DFT (LDA) predicts that Mg and Si co-doped wurtzite AlN (4.17% and 4.17% of cation sites, respectively) (fully relaxed Al₄₄Mg₂Si₂N₄₈ supercell, one special quasi-random structure) (remark: the same calculation in r2SCAN+rVV10 missed its lab check) has an ε∞ (E ⊥ c) of 4.46 and an optical dielectric constant along the c-axis of 4.68.

r2SCAN+rVV10 gives Mg and Si co-doped wurtzite AlN (8.33% and 8.33% of cation sites, respectively) ((0001)-oriented film at 0% biaxial strain, single Al₄₀Mg₄Si₄N₄₈ special quasirandom structure) (remark: this method missed its lab check) an ε∞ (E ⊥ c) of 4.22 and an optical dielectric constant along the c-axis of 4.42.

DFT (r2SCAN) gives Zn and Hf co-doped wurtzite AlN (16.7% and 16.7% of cation sites, respectively) ((0001)-oriented film at -2% biaxial strain, single Al₃₂Zn₈Hf₈N₄₈ special quasirandom structure) (remark: the same calculation in r2SCAN+rVV10 missed its lab check) an ε∞ (E ⊥ c) of 5.03 and an optical dielectric constant along the c-axis of 5.26.

r2SCAN+rVV10 gives wz-Al₀.₆₇Sc₀.₃₃N with a cation-site Ga concentration of 8.33% ((0001)-oriented film at -3% biaxial strain, single Al₂₈Sc₁₆Ga₄N₄₈ special quasirandom structure) (remark: this method missed its lab check) an ε∞ (E ⊥ c) of 5.04 and an optical dielectric constant along the c-axis of 5.24.

DFT (LDA) gives wz-AlN with Si and compensating vacancies on 6.25% and 2.08% of the cation lattice sites, respectively ((0001)-oriented film at +3% biaxial strain, single Al₄₄Si₃N₄₈ special quasirandom structure) (remark: the same calculation in r2SCAN+rVV10 missed its lab check) an ε∞ (E ⊥ c) of 4.56 and an optical dielectric constant along the c-axis of 4.72.

DFT (r2SCAN) gives B and La co-doped wurtzite AlN (8.33% and 8.33% of cation sites, respectively) (fully relaxed Al₄₀B₄La₄N₄₈ supercell, one special quasi-random structure) (remark: the same calculation in r2SCAN+rVV10 missed its lab check) an ε∞ (E ⊥ c) of 4.78 and an optical dielectric constant along the c-axis of 4.85.

r2SCAN+rVV10 gives wurtzite Al₀.₆₇Sc₀.₃₃N co-doped with Zn on 8.33% of cation sites and O on 8.33% of anion sites (fully relaxed Al₂₈Sc₁₆Zn₄N₄₄O₄ supercell, one special quasi-random structure) (remark: this method missed its lab check) an ε∞ (E ⊥ c) of 4.98 and an optical dielectric constant along the c-axis of 5.26.

hybrid DFT (HSE06) gives Mg and Si co-doped wurtzite AlN (12.5% and 12.5% of cation sites, respectively) (fully relaxed Al₃₆Mg₆Si₆N₄₈ supercell, one special quasi-random structure) (remark: the same calculation in r2SCAN+rVV10 missed its lab check) an ε∞ (E ⊥ c) of 4.16 and an optical dielectric constant along the c-axis of 4.34.